DFT results

YFe2Sn2 (I4/mmm), on the lattice of YPd2Sn2 by WC -> total magnetic moment per atom 1.00 μB per atom
LaCr2Si2 (I4/mmm) by TASK (remark: not the ground state; doubtful) -> total magnetic moment per atom 1.28 μB per atom
Co2 Mn1 Pd1 Ru2 (P4mm, no. 99), lattice parameters set to MnFe2PdCo2 values by HSEsol -> total magnetic moment per atom 2.01 μB per atom
Mn1 Ni1 Te1 (R3m, no. 160), lattice parameters set to MnPdTe values by DFT (r2SCAN) -> total magnetic moment per atom 0.00 μB per atom
CoV (Pm-3m) by DFT (r2SCAN) -> total magnetic moment per atom 0.99 μB per atom
TaWMoCo5 (Amm2) by DFT-PBEsol -> total magnetic moment per atom 0.12 μB per atom
Cu1 Mn1 Sn1 (I4mm, no. 107), under 8 GPa pressure by DFT-PBEsol -> total magnetic moment per atom 1.03 μB per atom
Fe1 Ta2 W1 (P4/mmm, no. 123), magnetic moments reversed on every other (100) plane by r²SCAN-L -> total magnetic moment per atom 0.00 μB per atom